Simulation summary

Q: What does r²SCAN give for an O_C-O_C pair in zinc-blende SiC (3C polytype, charge +2, Cs symmetry, atom: the defect's O with the shorter distance to its nearest Si, with 3 Si as neighbours)?
A: The ωE (stiffest axis, all other atoms clamped) is 556 cm⁻¹, the Einstein wavenumber along the intermediate principal axis (all other atoms fixed) is 545 cm⁻¹ and the lowest principal Einstein frequency of the atom with the rest of the lattice held fixed is 320 cm⁻¹.

Task: estimate the PBEsol at r²SCAN's lattice result for a Si_Al-N_O pair in θ-Al2O3 (space group C2/m) (charge +1, at a 3-fold site of O, C1 symmetry, atom: the defect's N, with 1 Si and 2 Al as neighbours).
Answer: ωE (stiffest axis, all other atoms clamped) 801 cm⁻¹